Relaxed structures from a DFT study of these cases:
- a 2-atom Bi cluster on bare β-Si3N4(0001)
- a single Bi adatom on bare β-Si3N4(0001)
- a 3-atom Bi cluster on bare β-Si3N4(0001)
- a 4-atom Bi cluster on bare β-Si3N4(0001)
- a 5-atom Bi cluster on bare β-Si3N4(0001)
- a 6-atom Bi cluster on bare β-Si3N4(0001)

They can include metastable forms and reference structures, such as a clean host or a free molecule. Learned potentials proposed many of the starting structures, and made any amorphous part.

A slab (Bi4H18N60Si45), relaxed in rev-vdW-DF2 with the first 60 atoms held:
127
Lattice="13.1581 0 0 -6.5791 11.3953 0 0 0 25.8" pbc="T T F"
H 10.907 0.976 2
H 6.859 1.36 2
H 1.971 1.461 2
H 4.328 4.775 2
H 0.28 5.159 2
H 8.55 5.26 2
H -2.251 8.573 2
H 6.859 8.957 2
H 1.971 9.058 2
H 4.547 1.866 2.36
H -0.658 2.726 2.36
H 9.269 3.005 2.36
H -2.032 5.664 2.36
H 5.922 6.525 2.36
H 2.69 6.803 2.36
H 4.547 9.463 2.36
H -0.657 10.323 2.36
H -3.889 10.601 2.36
N 8.772 0 3.197
Si 10.487 0.212 3.197
Si 7.731 1.379 3.197
Si 1.52 2.207 3.197
N -0.204 2.392 3.197
N 4.609 2.426 3.197
N 8.752 2.779 3.197
N 2.193 3.798 3.197
Si 3.908 4.011 3.197
Si 1.152 5.177 3.197
Si 8.099 6.006 3.197
N -1.97 6.225 3.197
N 6.376 6.19 3.197
N 2.173 6.577 3.197
N -4.386 7.597 3.197
Si -2.672 7.809 3.197
Si 7.731 8.975 3.197
Si 1.52 9.804 3.197
N -0.204 9.989 3.197
N 4.609 10.023 3.197
N -4.406 10.375 3.197
N 4.386 0 4.649
N 10.985 1.02 4.649
N 1.97 1.372 4.649
N 6.782 1.406 4.649
Si 5.059 1.591 4.649
Si -1.152 2.42 4.649
Si 9.251 3.586 4.649
N -2.193 3.798 4.649
N 4.406 4.818 4.649
N 0.203 5.205 4.649
N 8.549 5.171 4.649
Si -1.52 5.39 4.649
Si 5.427 6.218 4.649
Si 2.672 7.384 4.649
N 4.386 7.597 4.649
N -2.173 8.617 4.649
N 1.97 8.969 4.649
N 6.782 9.003 4.649
Si 5.059 9.188 4.649
Si -1.152 10.017 4.649
Si -3.908 11.183 4.649
N 8.761 0.005 6.132
Si 10.489 0.205 6.11
Si 7.735 1.403 6.087
Si 1.514 2.197 6.114
N -0.218 2.371 6.106
N 4.652 2.418 6.121
N 8.731 2.826 6.126
N 2.199 3.79 6.135
Si 3.92 3.993 6.089
Si 1.167 5.199 6.12
Si 8.055 6.002 6.085
N -1.956 6.224 6.112
N 6.333 6.166 6.137
N 2.162 6.621 6.128
N 8.756 7.592 6.146
Si -2.681 7.798 6.069
Si 7.721 8.997 6.113
Si 1.508 9.796 6.092
N -0.224 9.938 6.123
N 4.637 10.025 6.127
N -4.395 10.381 6.111
N 10.892 1.064 7.554
N 6.806 1.347 7.569
N 2.006 1.375 7.562
Si -1.169 2.418 7.568
N 10.95 3.808 7.63
N 4.318 4.834 7.566
N 0.216 5.119 7.561
N 8.593 5.236 7.567
Si -1.476 5.366 7.566
N -2.251 8.623 7.553
N 2.063 9.047 7.574
N 6.795 8.968 7.579
Si 5.053 9.202 7.632
Si -3.867 11.178 7.587
N -2.161 11.389 7.606
Si 5.068 1.602 7.655
Si 9.226 3.602 7.652
Si 5.383 6.212 7.669
Si 2.634 7.362 7.698
N 4.369 7.617 7.67
Si -1.134 9.998 7.654
Si 7.928 1.468 8.84
Si 3.781 3.796 8.82
Si 7.891 6.125 8.837
Si -2.79 7.625 8.796
Si 1.368 9.976 8.819
N -0.197 2.282 8.965
N -1.948 6.225 9.019
N -4.315 10.302 9.004
Si 10.548 0.312 9.094
Si 1.492 2.122 9.062
N 4.588 2.404 9.062
N 8.74 2.846 9.09
Si 1.133 5.245 9.086
N 6.305 6.192 9.099
N 2.11 6.582 9.073
Si 7.704 9.028 9.062
N -0.229 9.954 9.08
N 4.697 10.15 9.062
N 8.77 0.029 9.314
N 2.143 3.765 9.302
N 8.748 7.561 9.322
Bi 11.838 2.111 10.837
Bi 1.931 0.142 10.856
Bi -1.029 5.302 10.858
Bi 5.891 9.67 10.897

A slab (Bi4H18N60Si45), relaxed in PBEsol with the first 60 atoms held:
127
Lattice="13.1581 0 0 -6.5791 11.3953 0 0 0 25.8" pbc="T T F"
H 10.907 0.976 2
H 6.859 1.36 2
H 1.971 1.461 2
H 4.328 4.775 2
H 0.28 5.159 2
H 8.55 5.26 2
H -2.251 8.573 2
H 6.859 8.957 2
H 1.971 9.058 2
H 4.547 1.866 2.36
H -0.658 2.726 2.36
H 9.269 3.005 2.36
H -2.032 5.664 2.36
H 5.922 6.525 2.36
H 2.69 6.803 2.36
H 4.547 9.463 2.36
H -0.657 10.323 2.36
H -3.889 10.601 2.36
N 8.772 0 3.197
Si 10.487 0.212 3.197
Si 7.731 1.379 3.197
Si 1.52 2.207 3.197
N -0.204 2.392 3.197
N 4.609 2.426 3.197
N 8.752 2.779 3.197
N 2.193 3.798 3.197
Si 3.908 4.011 3.197
Si 1.152 5.177 3.197
Si 8.099 6.006 3.197
N -1.97 6.225 3.197
N 6.376 6.19 3.197
N 2.173 6.577 3.197
N -4.386 7.597 3.197
Si -2.672 7.809 3.197
Si 7.731 8.975 3.197
Si 1.52 9.804 3.197
N -0.204 9.989 3.197
N 4.609 10.023 3.197
N -4.406 10.375 3.197
N 4.386 0 4.649
N 10.985 1.02 4.649
N 1.97 1.372 4.649
N 6.782 1.406 4.649
Si 5.059 1.591 4.649
Si -1.152 2.42 4.649
Si 9.251 3.586 4.649
N -2.193 3.798 4.649
N 4.406 4.818 4.649
N 0.203 5.205 4.649
N 8.549 5.171 4.649
Si -1.52 5.39 4.649
Si 5.427 6.218 4.649
Si 2.672 7.384 4.649
N 4.386 7.597 4.649
N -2.173 8.617 4.649
N 1.97 8.969 4.649
N 6.782 9.003 4.649
Si 5.059 9.188 4.649
Si -1.152 10.017 4.649
Si -3.908 11.183 4.649
Si 10.493 0.192 6.078
Si 7.732 1.392 6.108
Si 1.498 2.212 6.078
N -0.231 2.358 6.119
N 4.626 2.421 6.11
N 8.748 2.796 6.11
N 2.187 3.808 6.13
Si 3.918 4.003 6.108
Si 1.162 5.205 6.08
Si 8.086 6.001 6.108
N -1.925 6.213 6.124
N 6.362 6.178 6.11
N 2.161 6.622 6.124
N -4.375 7.597 6.13
Si -2.652 7.786 6.08
Si 7.745 8.992 6.078
Si 1.49 9.799 6.08
N -0.236 9.956 6.124
N 4.652 10.017 6.119
N -4.422 10.416 6.119
N 2.187 11.386 6.13
N 10.885 1.048 7.549
N 2.043 1.444 7.549
N 6.808 8.903 7.549
N 4.384 0.003 7.625
N 6.805 1.372 7.559
Si 5.069 1.59 7.588
Si -1.159 2.4 7.646
Si 9.246 3.596 7.588
N 10.964 3.795 7.625
N 4.364 4.816 7.559
N 0.231 5.135 7.557
N 8.568 5.207 7.559
Si -1.503 5.384 7.648
Si 5.421 6.21 7.588
Si 2.668 7.402 7.648
N 4.389 7.598 7.625
N -2.248 8.628 7.557
N 2.016 9.028 7.557
Si 5.08 9.191 7.646
Si -1.166 10.005 7.648
Si -3.921 11.199 7.646
Si 1.35 2.4 8.775
Si 1.391 5.24 8.799
Si -2.737 7.57 8.799
Si -5.176 9.026 8.775
Si 1.345 9.98 8.799
Si 3.825 11.365 8.775
N 4.654 2.446 9.032
N 8.713 2.808 9.032
N 6.37 6.141 9.032
Si 7.674 1.453 9.085
N -0.238 2.377 9.059
Si 4 4.022 9.085
Si 8.062 5.92 9.085
N -1.942 6.189 9.071
N 2.19 6.619 9.071
N -0.248 9.983 9.071
N 4.64 10.001 9.059
N -4.402 10.413 9.059
N 8.762 0.011 9.29
N 2.207 3.801 9.29
N 8.767 7.583 9.29
Bi 5.593 1.406 10.76
Bi 9.144 4.141 10.76
Bi 5 5.848 10.76
Bi 6.579 3.798 12.32

A slab (Bi4H18N60Si45), relaxed in rev-vdW-DF2 with the first 60 atoms held:
127
Lattice="13.1581 0 0 -6.5791 11.3953 0 0 0 25.8" pbc="T T F"
H 10.907 0.976 2
H 6.859 1.36 2
H 1.971 1.461 2
H 4.328 4.775 2
H 0.28 5.159 2
H 8.55 5.26 2
H -2.251 8.573 2
H 6.859 8.957 2
H 1.971 9.058 2
H 4.547 1.866 2.36
H -0.658 2.726 2.36
H 9.269 3.005 2.36
H -2.032 5.664 2.36
H 5.922 6.525 2.36
H 2.69 6.803 2.36
H 4.547 9.463 2.36
H -0.657 10.323 2.36
H -3.889 10.601 2.36
N 8.772 0 3.197
Si 10.487 0.212 3.197
Si 7.731 1.379 3.197
Si 1.52 2.207 3.197
N -0.204 2.392 3.197
N 4.609 2.426 3.197
N 8.752 2.779 3.197
N 2.193 3.798 3.197
Si 3.908 4.011 3.197
Si 1.152 5.177 3.197
Si 8.099 6.006 3.197
N -1.97 6.225 3.197
N 6.376 6.19 3.197
N 2.173 6.577 3.197
N -4.386 7.597 3.197
Si -2.672 7.809 3.197
Si 7.731 8.975 3.197
Si 1.52 9.804 3.197
N -0.204 9.989 3.197
N 4.609 10.023 3.197
N -4.406 10.375 3.197
N 4.386 0 4.649
N 10.985 1.02 4.649
N 1.97 1.372 4.649
N 6.782 1.406 4.649
Si 5.059 1.591 4.649
Si -1.152 2.42 4.649
Si 9.251 3.586 4.649
N -2.193 3.798 4.649
N 4.406 4.818 4.649
N 0.203 5.205 4.649
N 8.549 5.171 4.649
Si -1.52 5.39 4.649
Si 5.427 6.218 4.649
Si 2.672 7.384 4.649
N 4.386 7.597 4.649
N -2.173 8.617 4.649
N 1.97 8.969 4.649
N 6.782 9.003 4.649
Si 5.059 9.188 4.649
Si -1.152 10.017 4.649
Si -3.908 11.183 4.649
Si 10.494 0.191 6.084
Si 7.731 1.393 6.114
Si 1.497 2.212 6.084
N -0.233 2.36 6.126
N 4.629 2.42 6.115
N 8.748 2.799 6.115
N 2.187 3.809 6.132
Si 3.919 4.003 6.114
Si 1.162 5.208 6.086
Si 8.086 5.999 6.114
N -1.925 6.21 6.129
N 6.36 6.176 6.115
N 2.164 6.623 6.129
N -4.374 7.597 6.131
Si -2.65 7.785 6.086
Si 7.746 8.993 6.084
Si 1.488 9.798 6.086
N -0.238 9.957 6.129
N 4.652 10.014 6.126
N -4.419 10.418 6.126
N 2.187 11.385 6.131
N 4.384 0.006 7.636
N 10.885 1.039 7.563
N 2.036 1.449 7.563
N 6.808 1.37 7.573
Si 5.073 1.594 7.6
Si 9.241 3.596 7.6
N 10.961 3.794 7.635
N 4.362 4.814 7.573
N 0.234 5.134 7.568
N 8.568 5.211 7.573
Si 5.423 6.205 7.6
N 4.392 7.596 7.636
N -2.25 8.626 7.568
N 6.816 8.908 7.563
N 2.016 9.031 7.568
Si -1.165 2.395 7.657
Si -1.499 5.382 7.657
Si 2.668 7.406 7.657
Si 5.087 9.189 7.657
Si -1.169 10.003 7.656
Si -3.923 11.207 7.657
Si 1.347 2.386 8.81
Si 1.373 5.248 8.832
Si -2.721 7.582 8.832
Si -5.186 9.036 8.81
Si 1.348 9.961 8.832
Si 3.839 11.369 8.81
N 4.652 2.445 9.049
N 8.714 2.807 9.049
N 6.37 6.144 9.049
Si 7.674 1.452 9.105
N -0.247 2.376 9.077
Si 3.999 4.023 9.105
Si 8.063 5.921 9.105
N -1.936 6.189 9.085
N 2.187 6.624 9.085
N -0.251 9.978 9.085
N 4.645 9.994 9.077
N -4.399 10.421 9.076
N 8.766 0.002 9.304
N 2.198 3.803 9.304
N 8.774 7.59 9.304
Bi 5.583 1.384 10.794
Bi 9.168 4.144 10.794
Bi 4.986 5.868 10.794
Bi 6.579 3.798 12.375

A slab (Bi5H18N60Si45, net moment 1 μB), relaxed in r2SCAN+rVV10 with the first 60 atoms held:
128
Lattice="13.1581 0 0 -6.5791 11.3953 0 0 0 25.8" pbc="T T F"
H 10.907 0.976 2
H 6.859 1.36 2
H 1.971 1.461 2
H 4.328 4.775 2
H 0.28 5.159 2
H 8.55 5.26 2
H -2.251 8.573 2
H 6.859 8.957 2
H 1.971 9.058 2
H 4.547 1.866 2.36
H -0.658 2.726 2.36
H 9.269 3.005 2.36
H -2.032 5.664 2.36
H 5.922 6.525 2.36
H 2.69 6.803 2.36
H 4.547 9.463 2.36
H -0.657 10.323 2.36
H -3.889 10.601 2.36
N 8.772 0 3.197
Si 10.487 0.212 3.197
Si 7.731 1.379 3.197
Si 1.52 2.207 3.197
N -0.204 2.392 3.197
N 4.609 2.426 3.197
N 8.752 2.779 3.197
N 2.193 3.798 3.197
Si 3.908 4.011 3.197
Si 1.152 5.177 3.197
Si 8.099 6.006 3.197
N -1.97 6.225 3.197
N 6.376 6.19 3.197
N 2.173 6.577 3.197
N -4.386 7.597 3.197
Si -2.672 7.809 3.197
Si 7.731 8.975 3.197
Si 1.52 9.804 3.197
N -0.204 9.989 3.197
N 4.609 10.023 3.197
N -4.406 10.375 3.197
N 4.386 0 4.649
N 10.985 1.02 4.649
N 1.97 1.372 4.649
N 6.782 1.406 4.649
Si 5.059 1.591 4.649
Si -1.152 2.42 4.649
Si 9.251 3.586 4.649
N -2.193 3.798 4.649
N 4.406 4.818 4.649
N 0.203 5.205 4.649
N 8.549 5.171 4.649
Si -1.52 5.39 4.649
Si 5.427 6.218 4.649
Si 2.672 7.384 4.649
N 4.386 7.597 4.649
N -2.173 8.617 4.649
N 1.97 8.969 4.649
N 6.782 9.003 4.649
Si 5.059 9.188 4.649
Si -1.152 10.017 4.649
Si -3.908 11.183 4.649
Si 10.493 0.19 6.068
Si 7.728 1.399 6.105
Si 1.497 2.215 6.072
N -0.23 2.349 6.109
N 4.62 2.416 6.102
N 8.744 2.795 6.102
N 2.178 3.806 6.119
Si 3.902 4.002 6.091
Si 1.159 5.216 6.11
Si 8.085 6.01 6.095
N -1.96 6.217 6.095
N 6.363 6.173 6.108
N 2.172 6.621 6.113
N -4.389 7.607 6.118
Si -2.67 7.79 6.089
Si 7.742 9.001 6.074
Si 1.504 9.804 6.064
N -0.222 9.972 6.119
N 4.645 10.018 6.111
N -4.422 10.423 6.118
N 2.183 11.394 6.13
N 10.883 1.046 7.533
N 4.345 4.833 7.529
N 8.596 5.207 7.531
N -2.231 8.611 7.544
N 6.802 8.926 7.544
N 2.032 9.026 7.527
N 6.791 1.378 7.572
N 2.024 1.454 7.552
Si 5.043 1.584 7.582
Si -1.156 2.393 7.627
Si 9.28 3.612 7.55
N -2.175 3.79 7.577
N 0.218 5.196 7.56
Si -1.501 5.371 7.557
Si 5.417 6.2 7.585
Si 2.692 7.372 7.643
N 4.41 7.6 7.61
Si 5.077 9.188 7.633
Si -1.2 9.987 7.58
Si -3.938 11.214 7.648
N -2.196 11.385 7.629
Si 10.406 0.003 8.771
Si 1.337 2.439 8.769
Si -5.19 9.016 8.77
Si 1.427 9.963 8.775
N -2.017 6.22 8.941
N -0.25 2.354 9.035
N 4.54 2.448 8.965
N 8.795 2.806 8.982
Si 3.87 4.031 8.994
Si 1.167 5.359 9.037
Si 8.108 5.949 9.03
N 6.4 6.062 9.003
N 2.2 6.636 9.039
Si -2.654 7.789 9.016
N -0.201 9.894 9.018
N 4.584 10.007 9.026
N -4.408 10.396 9.037
Si 7.694 1.524 9.056
N 8.757 7.586 9.242
N 8.739 0.032 9.269
N 2.141 3.853 9.255
Bi 5.725 2.139 10.811
Bi 9.028 4.09 10.779
Bi 5.371 5.299 10.8
Bi -0.877 5.839 10.791
Bi -1.174 9.001 10.871

A slab (Bi5H18N60Si45, net moment 1 μB), relaxed in r2SCAN+rVV10 with the first 60 atoms held:
128
Lattice="13.1581 0 0 -6.5791 11.3953 0 0 0 25.8" pbc="T T F"
H 10.907 0.976 2
H 6.859 1.36 2
H 1.971 1.461 2
H 4.328 4.775 2
H 0.28 5.159 2
H 8.55 5.26 2
H -2.251 8.573 2
H 6.859 8.957 2
H 1.971 9.058 2
H 4.547 1.866 2.36
H -0.658 2.726 2.36
H 9.269 3.005 2.36
H -2.032 5.664 2.36
H 5.922 6.525 2.36
H 2.69 6.803 2.36
H 4.547 9.463 2.36
H -0.657 10.323 2.36
H -3.889 10.601 2.36
N 8.772 0 3.197
Si 10.487 0.212 3.197
Si 7.731 1.379 3.197
Si 1.52 2.207 3.197
N -0.204 2.392 3.197
N 4.609 2.426 3.197
N 8.752 2.779 3.197
N 2.193 3.798 3.197
Si 3.908 4.011 3.197
Si 1.152 5.177 3.197
Si 8.099 6.006 3.197
N -1.97 6.225 3.197
N 6.376 6.19 3.197
N 2.173 6.577 3.197
N -4.386 7.597 3.197
Si -2.672 7.809 3.197
Si 7.731 8.975 3.197
Si 1.52 9.804 3.197
N -0.204 9.989 3.197
N 4.609 10.023 3.197
N -4.406 10.375 3.197
N 4.386 0 4.649
N 10.985 1.02 4.649
N 1.97 1.372 4.649
N 6.782 1.406 4.649
Si 5.059 1.591 4.649
Si -1.152 2.42 4.649
Si 9.251 3.586 4.649
N -2.193 3.798 4.649
N 4.406 4.818 4.649
N 0.203 5.205 4.649
N 8.549 5.171 4.649
Si -1.52 5.39 4.649
Si 5.427 6.218 4.649
Si 2.672 7.384 4.649
N 4.386 7.597 4.649
N -2.173 8.617 4.649
N 1.97 8.969 4.649
N 6.782 9.003 4.649
Si 5.059 9.188 4.649
Si -1.152 10.017 4.649
Si -3.908 11.183 4.649
Si 10.494 0.188 6.07
Si 7.751 1.403 6.104
Si 1.483 2.203 6.072
N -0.234 2.357 6.119
N 4.624 2.418 6.111
N 8.744 2.819 6.107
N 2.181 3.791 6.127
Si 3.899 3.992 6.056
Si 1.152 5.199 6.1
Si 8.077 6.005 6.074
N -1.951 6.222 6.101
N 6.346 6.153 6.114
N 2.177 6.591 6.104
N 8.76 7.605 6.117
Si -2.669 7.796 6.095
Si 7.737 9.002 6.075
Si 1.503 9.805 6.1
N -0.225 9.973 6.108
N 4.648 10.011 6.111
N -4.423 10.422 6.119
N 2.197 11.391 6.113
N 10.901 1.032 7.532
N 6.806 1.344 7.546
N 4.308 4.836 7.53
N 0.226 5.18 7.547
N 8.623 5.237 7.536
N -2.236 8.611 7.545
N 6.803 8.931 7.549
N 1.977 9.001 7.544
N 2.029 1.443 7.556
Si 5.113 1.553 7.562
Si -1.191 2.399 7.631
Si 9.239 3.578 7.647
N -2.189 3.806 7.606
Si -1.512 5.383 7.571
Si 5.419 6.209 7.634
Si 2.663 7.406 7.576
N 4.382 7.596 7.623
Si 5.066 9.196 7.639
Si -1.162 9.984 7.582
Si -3.921 11.199 7.64
N -2.194 11.387 7.638
Si 3.776 3.821 8.746
Si 10.357 0.001 8.771
Si 1.317 2.366 8.786
Si 7.928 6.161 8.77
Si -5.205 9.031 8.789
Si 7.764 1.49 9.031
N -0.262 2.375 9.045
N 4.639 2.444 8.987
N 8.753 2.805 9.022
N 6.34 6.136 9.035
N -1.923 6.246 9.008
N 2.148 6.594 9.012
N -0.216 9.878 9.01
N 4.609 10.032 9.022
N -4.416 10.411 9.044
Si 1.085 5.271 9.064
Si -2.6 7.805 9.056
Si 1.484 9.753 9.058
N 8.729 0 9.249
N 2.166 3.795 9.27
N 8.766 7.587 9.256
Bi -0.995 5.205 10.742
Bi 2.575 7.961 10.732
Bi 5.794 1.924 10.831
Bi -1.572 9.623 10.751
Bi 0.024 7.586 12.313

A slab (Bi5H18N60Si45, net moment 1 μB), relaxed in PBEsol with the first 60 atoms held:
128
Lattice="13.1581 0 0 -6.5791 11.3953 0 0 0 25.8" pbc="T T F"
H 10.907 0.976 2
H 6.859 1.36 2
H 1.971 1.461 2
H 4.328 4.775 2
H 0.28 5.159 2
H 8.55 5.26 2
H -2.251 8.573 2
H 6.859 8.957 2
H 1.971 9.058 2
H 4.547 1.866 2.36
H -0.658 2.726 2.36
H 9.269 3.005 2.36
H -2.032 5.664 2.36
H 5.922 6.525 2.36
H 2.69 6.803 2.36
H 4.547 9.463 2.36
H -0.657 10.323 2.36
H -3.889 10.601 2.36
N 8.772 0 3.197
Si 10.487 0.212 3.197
Si 7.731 1.379 3.197
Si 1.52 2.207 3.197
N -0.204 2.392 3.197
N 4.609 2.426 3.197
N 8.752 2.779 3.197
N 2.193 3.798 3.197
Si 3.908 4.011 3.197
Si 1.152 5.177 3.197
Si 8.099 6.006 3.197
N -1.97 6.225 3.197
N 6.376 6.19 3.197
N 2.173 6.577 3.197
N -4.386 7.597 3.197
Si -2.672 7.809 3.197
Si 7.731 8.975 3.197
Si 1.52 9.804 3.197
N -0.204 9.989 3.197
N 4.609 10.023 3.197
N -4.406 10.375 3.197
N 4.386 0 4.649
N 10.985 1.02 4.649
N 1.97 1.372 4.649
N 6.782 1.406 4.649
Si 5.059 1.591 4.649
Si -1.152 2.42 4.649
Si 9.251 3.586 4.649
N -2.193 3.798 4.649
N 4.406 4.818 4.649
N 0.203 5.205 4.649
N 8.549 5.171 4.649
Si -1.52 5.39 4.649
Si 5.427 6.218 4.649
Si 2.672 7.384 4.649
N 4.386 7.597 4.649
N -2.173 8.617 4.649
N 1.97 8.969 4.649
N 6.782 9.003 4.649
Si 5.059 9.188 4.649
Si -1.152 10.017 4.649
Si -3.908 11.183 4.649
Si 10.492 0.195 6.075
Si 7.722 1.396 6.114
Si 1.502 2.212 6.08
N -0.227 2.347 6.114
N 4.621 2.419 6.109
N 8.741 2.795 6.108
N 2.178 3.807 6.131
Si 3.903 4.008 6.101
Si 1.153 5.214 6.119
Si 8.089 6.007 6.103
N -1.961 6.22 6.099
N 6.364 6.173 6.114
N 2.171 6.619 6.119
N -4.39 7.608 6.129
Si -2.67 7.796 6.097
Si 7.738 9.001 6.082
Si 1.508 9.801 6.072
N -0.221 9.972 6.126
N 4.643 10.021 6.115
N -4.423 10.423 6.125
N 2.182 11.393 6.145
N 10.883 1.055 7.541
N 4.345 4.84 7.542
N 8.6 5.205 7.542
N 2.035 9.018 7.535
N 6.787 1.376 7.587
N 2.035 1.451 7.561
Si 5.036 1.591 7.596
Si -1.145 2.397 7.637
Si 9.281 3.604 7.562
N -2.172 3.788 7.585
N 0.215 5.194 7.574
Si -1.508 5.375 7.566
Si 5.424 6.208 7.596
N 4.408 7.602 7.619
N -2.233 8.617 7.556
N 6.793 8.925 7.553
Si 5.066 9.195 7.643
Si -1.192 9.991 7.593
N -2.195 11.386 7.643
Si 2.69 7.358 7.655
Si -3.936 11.205 7.658
Si 10.4 0.007 8.78
Si 1.344 2.448 8.775
Si -5.188 9.012 8.776
Si 1.437 9.962 8.79
N 4.536 2.455 8.989
N 8.803 2.8 9.005
Si 3.871 4.05 9.019
N 6.405 6.073 9.021
N -2.032 6.221 8.954
Si -2.656 7.803 9.037
N -0.198 9.894 9.042
Si 7.686 1.522 9.079
N -0.248 2.357 9.06
Si 1.155 5.357 9.061
Si 8.12 5.943 9.053
N 2.206 6.631 9.069
N 4.574 10.002 9.052
N -4.4 10.395 9.063
N 8.737 0.036 9.302
N 2.143 3.861 9.291
N 8.757 7.585 9.272
Bi 5.726 2.155 10.831
Bi 9.016 4.081 10.802
Bi 5.395 5.307 10.821
Bi -0.907 5.823 10.805
Bi -1.158 8.991 10.89

A slab (Bi5H18N60Si45, net moment 1 μB), relaxed in rev-vdW-DF2 with the first 60 atoms held:
128
Lattice="13.1581 0 0 -6.5791 11.3953 0 0 0 25.8" pbc="T T F"
H 10.907 0.976 2
H 6.859 1.36 2
H 1.971 1.461 2
H 4.328 4.775 2
H 0.28 5.159 2
H 8.55 5.26 2
H -2.251 8.573 2
H 6.859 8.957 2
H 1.971 9.058 2
H 4.547 1.866 2.36
H -0.658 2.726 2.36
H 9.269 3.005 2.36
H -2.032 5.664 2.36
H 5.922 6.525 2.36
H 2.69 6.803 2.36
H 4.547 9.463 2.36
H -0.657 10.323 2.36
H -3.889 10.601 2.36
N 8.772 0 3.197
Si 10.487 0.212 3.197
Si 7.731 1.379 3.197
Si 1.52 2.207 3.197
N -0.204 2.392 3.197
N 4.609 2.426 3.197
N 8.752 2.779 3.197
N 2.193 3.798 3.197
Si 3.908 4.011 3.197
Si 1.152 5.177 3.197
Si 8.099 6.006 3.197
N -1.97 6.225 3.197
N 6.376 6.19 3.197
N 2.173 6.577 3.197
N -4.386 7.597 3.197
Si -2.672 7.809 3.197
Si 7.731 8.975 3.197
Si 1.52 9.804 3.197
N -0.204 9.989 3.197
N 4.609 10.023 3.197
N -4.406 10.375 3.197
N 4.386 0 4.649
N 10.985 1.02 4.649
N 1.97 1.372 4.649
N 6.782 1.406 4.649
Si 5.059 1.591 4.649
Si -1.152 2.42 4.649
Si 9.251 3.586 4.649
N -2.193 3.798 4.649
N 4.406 4.818 4.649
N 0.203 5.205 4.649
N 8.549 5.171 4.649
Si -1.52 5.39 4.649
Si 5.427 6.218 4.649
Si 2.672 7.384 4.649
N 4.386 7.597 4.649
N -2.173 8.617 4.649
N 1.97 8.969 4.649
N 6.782 9.003 4.649
Si 5.059 9.188 4.649
Si -1.152 10.017 4.649
Si -3.908 11.183 4.649
Si 10.493 0.194 6.081
Si 7.721 1.397 6.12
Si 1.499 2.211 6.086
N -0.23 2.35 6.121
N 4.622 2.417 6.115
N 8.742 2.796 6.113
N 2.177 3.806 6.135
Si 3.904 4.007 6.105
Si 1.151 5.216 6.125
Si 8.09 6.004 6.11
N -1.959 6.217 6.107
N 6.364 6.17 6.119
N 2.173 6.618 6.124
N -4.388 7.607 6.133
Si -2.666 7.796 6.104
Si 7.739 9.001 6.087
Si 1.506 9.799 6.078
N -0.223 9.973 6.13
N 4.644 10.018 6.122
N -4.419 10.423 6.131
N 2.183 11.393 6.145
N 2.039 9.021 7.544
N 10.884 1.046 7.554
N 6.792 1.376 7.6
N 2.029 1.454 7.574
Si 5.042 1.592 7.609
Si -1.151 2.394 7.648
Si 9.276 3.604 7.575
N -2.175 3.79 7.599
N 4.341 4.837 7.554
N 0.217 5.198 7.589
N 8.6 5.208 7.559
Si -1.507 5.379 7.582
Si 5.426 6.201 7.607
N 4.411 7.598 7.628
N -2.236 8.62 7.568
N 6.801 8.928 7.565
Si -1.189 9.99 7.603
Si 2.691 7.363 7.664
Si 5.073 9.191 7.652
Si -3.937 11.21 7.67
N -2.194 11.387 7.655
Si 10.418 0.011 8.816
Si 1.341 2.431 8.81
Si -5.202 9.021 8.812
Si 1.448 9.938 8.826
N 4.541 2.455 9.006
N 8.802 2.795 9.022
Si 3.87 4.047 9.036
N 6.403 6.066 9.039
N -2.024 6.224 8.98
Si 7.688 1.514 9.098
N -0.257 2.353 9.078
Si 1.154 5.361 9.083
Si 8.119 5.942 9.075
N 2.202 6.641 9.085
Si -2.652 7.807 9.056
N -0.195 9.898 9.058
N 4.58 9.993 9.069
N -4.399 10.402 9.081
N 8.745 0.025 9.319
N 2.137 3.856 9.306
N 8.755 7.591 9.292
Bi 9.028 4.078 10.841
Bi 5.72 2.134 10.872
Bi 5.361 5.334 10.858
Bi -0.901 5.813 10.854
Bi -1.181 9.024 10.932
